First-principles data

When a C atom (bonded to 1 H at 1.09 Å, 1 C at 1.70 Å and 2 Si at 1.86 to 1.87 Å; 3.8 Å from the defect's centre; 0.1 Å into the amorphous SiO2 from the interface at the Si face (0001) of 4H-SiC) at an O vacancy (charge +2; 2.7 Å into the amorphous SiO2 from the interface at the Si face (0001) of 4H-SiC) in a stack of SiO2 on the polar faces of 4H-SiC is calculated with r2SCAN ΔSCF on HSE06 geometries (remark: atoms' shifts narrowly missed their lab check; one small model of the interface; a final state kept from drawing electrons into an empty level; not converged with the cell's size), the core-level C 1s binding-energy shift (relative to the same atom without the defect) is 2.37 eV.
When a complex of a Ge substitutional on Si and a N substitutional on C in 4H-silicon carbide (4H polytype, charge +1, on the Si site with 4 C at 1.89 to 1.90 Å and the C site with 4 Si at 1.88 to 1.90 Å, atom: C with 3 Si at 1.88 to 1.90 Å and 1 Ge at 1.93 Å, 1.9 Å from the defect) is calculated with HSE06 ΔSCF on r2SCAN geometries (remark: such values missed their lab check), the core-level C 1s binding-energy shift (relative to the same site in the perfect crystal) is 0.59 eV and the core-level C 1s binding-energy shift (relative to the mean over C's sites in the perfect crystal) is 0.62 eV.
When a C atom (bonded to 3 H and N) of intact adsorbed HNEtMe on CoSi2(111) (bare, Si-Co-Si termination) (coverage 0.91 per nm²) is calculated with r2SCAN ΔSCF on r2SCAN+rVV10 geometries (remark: not checked against measurements), the core-level C 1s binding-energy shift (relative to C bonded to 3 H and N in gaseous HNEtMe, after adding the adsorbate-free surface's work function) is -0.02 eV, the initial-state part of the C 1s shift (relative to C bonded to 3 H and N in gaseous HNEtMe, after adding the adsorbate-free surface's work function) is 2.21 eV and the final-state (screening) part of the C 1s shift (relative to C bonded to 3 H and N in gaseous HNEtMe, after adding the adsorbate-free surface's work function) is -2.23 eV.
We ran HSE06 ΔSCF on r2SCAN+rVV10 geometries on a C atom (in C4H10Ga; bonded to 3 H and C; one of 2 alike) of reacted GaEt3 (split into C4H10Ga (on Al and N) and C2H5 (on Al)) on clean AlN(10-10) surface (coverage 1.08 per nm²) (remark: not checked against measurements; other products may be lower) and found that its core-level C 1s binding-energy shift (relative to C bonded to 3 H and C in gaseous GaEt3) is 0.05 eV.
We ran r2SCAN ΔSCF on r2SCAN+rVV10 geometries on a C atom (bonded to H and 2 C; one of 5 alike) of intact adsorbed aniline on bare (1-102) surface of α-Al2O3 (coverage 0.82 per nm²) (remark: not checked against measurements) and found that its core-level C 1s binding-energy shift (relative to C bonded to H and 2 C in gaseous aniline, a mean over 5 such atoms) is 0.33 eV, its initial-state part of the C 1s shift (relative to C bonded to H and 2 C in gaseous aniline, a mean over 5 such atoms) is 1.28 eV and its final-state (screening) part of the C 1s shift (relative to C bonded to H and 2 C in gaseous aniline, a mean over 5 such atoms) is -0.95 eV.
We ran r2SCAN ΔSCF on r2SCAN+rVV10 geometries on a C atom (bonded to 3 H and N; one of 4 alike) of intact adsorbed Hf(NEtMe)4 on hydroxylated monoclinic (-111) HfO2 with surface densities of 2.3 × 10¹⁴ cm⁻² terminal OH, 2.3 × 10¹⁴ cm⁻² bridging OH and 2.3 × 10¹⁴ cm⁻² H2O (coverage 0.76 per nm²) (remark: not checked against measurements; at best metastable, as a reacted form is lower; a bond of the surface opens) and found that its core-level C 1s binding-energy shift (relative to C bonded to 3 H and N in gaseous Hf(NEtMe)4, a mean over 4 such atoms) is -0.85 eV, its initial-state part of the C 1s shift (relative to C bonded to 3 H and N in gaseous Hf(NEtMe)4, a mean over 4 such atoms) is 0.18 eV and its final-state (screening) part of the C 1s shift (relative to C bonded to 3 H and N in gaseous Hf(NEtMe)4, a mean over 4 such atoms) is -1.03 eV.
We ran PBEsol ΔSCF on r2SCAN+rVV10 geometries on a C atom (in a molecule with no bond to the surface; bonded to H, O and C) of intact adsorbed benzaldehyde on Ru(0001), with a full layer of H in fcc hollows (coverage 0.99 per nm²) (remark: not checked against measurements; a charge-transfer final state, so the main line may lie higher) and found that its core-level C 1s binding-energy shift (relative to C bonded to H, O and C in gaseous benzaldehyde, after adding the adsorbate-free surface's work function) is -2.32 eV.
We ran RPBE ΔSCF on r2SCAN+rVV10 geometries on a C atom (in C4H10AlO; bonded to H, O and 2 C) of the adsorbed product of the step N-H* + AlMe2(OiPr) → N-AlMe(OiPr)* + CH4 on TiN(111), with a full layer of NH in the places of the next N (coverage 1.08 per nm²) (remark: not checked against measurements; an idealized termination; the product may have lower forms; the hole is probably overscreened in this small cell) and found that its core-level C 1s binding-energy shift (relative to C bonded to H, O and 2 C in gaseous AlMe2(OiPr), after adding the adsorbate-free surface's work function) is -2.11 eV.
We ran r2SCAN ΔSCF on r2SCAN+rVV10 geometries on a C atom (in C2H5; bonded to 2 H and C, and to 3 W of the surface; one of 2 alike) of the adsorbed product of the step ZnEt* → Zn* + Et* (earlier: ZnEt2 dissociates at its bond to Et) on W(110) (clean surface) (coverage 0.88 per nm²) (remark: not checked against measurements; the product may have lower forms) and found that its core-level C 1s binding-energy shift (relative to C bonded to 3 H and C in gaseous ZnEt2, after adding the adsorbate-free surface's work function) is -0.61 eV, its initial-state part of the C 1s shift (relative to C bonded to 3 H and C in gaseous ZnEt2, after adding the adsorbate-free surface's work function) is 2.94 eV and its final-state (screening) part of the C 1s shift (relative to C bonded to 3 H and C in gaseous ZnEt2, after adding the adsorbate-free surface's work function) is -3.55 eV.
We ran PBEsol ΔSCF on r2SCAN+rVV10 geometries on a C atom (in C12H30HfN3; bonded to 2 H, N and C; one of 6 alike) of the adsorbed product of the step O-H* + Hf(NEt2)4 → O-Hf(NEt2)3* + HNEt2 on (101)-oriented α-cristobalite SiO2 with a single-silanol surface concentration of 4.9 × 10¹⁴ cm⁻² (coverage 0.61 per nm²) (remark: not checked against measurements; the product may have lower forms) and found that its core-level C 1s binding-energy shift (relative to C bonded to 2 H, N and C in gaseous Hf(NEt2)4, a mean over 8 such atoms) is -0.18 eV.
When a C atom (in C2H5Zn; bonded to 3 H and C) of the adsorbed product of the step ZnEt2 → ZnEt* + Et* on clean rutile-TiO2(110) slab (coverage 0.87 per nm²) is calculated with HSE06 ΔSCF on r2SCAN+rVV10 geometries (remark: not checked against measurements; the product may have lower forms), the core-level C 1s binding-energy shift (relative to C bonded to 3 H and C in gaseous ZnEt2) is -0.24 eV.
When a C atom (bonded to 3 C) of intact adsorbed Ru(EtCp)2 on bare Si0.5Ge0.5(100) slab with surface dimers buckled in a p(2 × 2) pattern (coverage 0.82 per nm²) is calculated with r2SCAN ΔSCF on r2SCAN+rVV10 geometries (remark: not checked against measurements; one random arrangement of the alloy; partly dissociated, with a bond stretched by over 18%; less sure, as electrons probably drifted into a level that the hole pulls down), the core-level C 1s binding-energy shift (relative to C bonded to 3 C and Ru in gaseous Ru(EtCp)2) is -0.81 eV and the final-state (screening) part of the C 1s shift (relative to C bonded to 3 C and Ru in gaseous Ru(EtCp)2) is -1.86 eV.
When a C atom (in C4H12HfN2; bonded to 3 H and N; one of 4 alike) of the adsorbed product of the step O-H* + O-Hf(NMe2)3* → (O)2Hf(NMe2)2* + HNMe2 (earlier: Hf(NMe2)4 binds at O-H and loses NMe2 as HNMe2) on (-111)-oriented monoclinic ZrO2 after surface hydroxylation (4.5 × 10¹⁴ OH/cm² in bridging sites) (coverage 0.75 per nm²) is calculated with r2SCAN ΔSCF on r2SCAN+rVV10 geometries (remark: not checked against measurements; the product may have lower forms), the core-level C 1s binding-energy shift (relative to C bonded to 3 H and N in gaseous Hf(NMe2)4, a mean over 8 such atoms) is -0.85 eV, the initial-state part of the C 1s shift (relative to C bonded to 3 H and N in gaseous Hf(NMe2)4, a mean over 8 such atoms) is 0.06 eV and the final-state (screening) part of the C 1s shift (relative to C bonded to 3 H and N in gaseous Hf(NMe2)4, a mean over 8 such atoms) is -0.91 eV.
When a C atom (bonded to 3 H and Sn; one of 4 alike) of gaseous tetramethyltin (SnMe4) (isolated molecule) is calculated with all-electron r2SCAN ΔSCF on r2SCAN+rVV10 geometries, the core-level C 1s binding-energy shift (relative to C bonded to 4 H in gaseous CH4) is -1.27 eV.
When a C atom (bonded to 3 F and C) of intact adsorbed CF3COOH on structurally distorted (100)-oriented cubic TaN with a bare surface (coverage 0.65 per nm²) is calculated with r2SCAN ΔSCF on r2SCAN+rVV10 geometries (remark: not checked against measurements; the thin slab distorts; the surface is metastable, as it has a lower form; the slab is probably too thin, so it may be 0.4 eV off), the core-level C 1s binding-energy shift (relative to C bonded to 3 F and C in gaseous CF3COOH, after adding the adsorbate-free surface's work function) is -3.85 eV, the initial-state part of the C 1s shift (relative to C bonded to 3 F and C in gaseous CF3COOH, after adding the adsorbate-free surface's work function) is -1.59 eV and the final-state (screening) part of the C 1s shift (relative to C bonded to 3 F and C in gaseous CF3COOH, after adding the adsorbate-free surface's work function) is -2.26 eV.
When a C atom (in C3H7O; bonded to H, O and 2 C) of reacted iPrOH (split into C3H7O (on Ta) and H (on Ta)) on Ta(110) (clean surface) (coverage 0.81 per nm²) is calculated with RPBE ΔSCF on r2SCAN+rVV10 geometries (remark: not checked against measurements; other products may be lower), the core-level C 1s binding-energy shift (relative to C bonded to H, O and 2 C in gaseous iPrOH, after adding the adsorbate-free surface's work function) is -1.14 eV.